DFT results

* orthorhombic CrWB (Pnma): DFT (r2SCAN) unit-cell edge length a 5.892 Å, unit-cell edge length b 3.055 Å, lattice parameter c 7.114 Å, crystal density 12.79 g/cm^3, mean nearest-neighbour distance 2.211 Å, shortest interatomic distance 2.156 Å
* monoclinic Zn$_{6}$Ag$_{6}$Sr (C2/m), Zn-site Au (site 1 of 2), 1 of 12 replaced: DFT (r2SCAN) unit-cell edge length a 10.71 Å, unit-cell edge length b 9.285 Å, lattice parameter c 5.176 Å, average distance from the dopant site to its 10 nearest neighbors 2.848 Å, change in average atomic volume 0.877 %
* hexagonal Zr$_{3}$CaN$_{4}$ (P6$_{3}$/mmc): DFT (r2SCAN) unit-cell edge length a 3.266 Å, lattice parameter c 21.87 Å
* orthorhombic Al$_{5}$Ga$_{2}$N$_{7}$ (Imm2), N-site O (site 2 of 4), x_O = 14.3%: DFT (r2SCAN) unit-cell edge length a 3.133 Å, unit-cell edge length b 21.88 Å, lattice parameter c 4.407 Å, average distance from the dopant site to its 4 nearest neighbors 1.959 Å, change in average atomic volume 0.891 %
* monoclinic W$_{4}$STe$_{7}$ (Pm), Te-site Sb (site 6 of 7), 1 of 14 replaced: r²SCAN+rVV10 unit-cell edge length a 6.053 Å, unit-cell edge length b 3.495 Å, lattice parameter c 13.98 Å, average distance from the dopant site to its 3 nearest neighbors 2.776 Å, change in average atomic volume -0.658 %
* monoclinic Pd$_{2}$Ca$_{3}$As$_{4}$ (C2/m): DFT (r2SCAN) unit-cell edge length a 10.94 Å, unit-cell edge length b 4.388 Å, lattice parameter c 8.259 Å, crystal density 5.404 g/cm^3, mean nearest-neighbour distance 2.647 Å, angle β between the conventional lattice vectors a and c 101.1 deg
* Hf2PtAl2 (P4/mbm): DFT (r2SCAN) unit-cell edge length a 6.433 Å, lattice parameter c 4.283 Å
* cubic Pb$_{3}$ScBa$_{4}$O$_{12}$ (Im$\bar{3}$m), Pb-site As, 1 of 6 replaced: DFT (r2SCAN) unit-cell edge length a 8.435 Å, average distance from the dopant site to its 6 nearest neighbors 1.877 Å, change in average atomic volume -3.267 %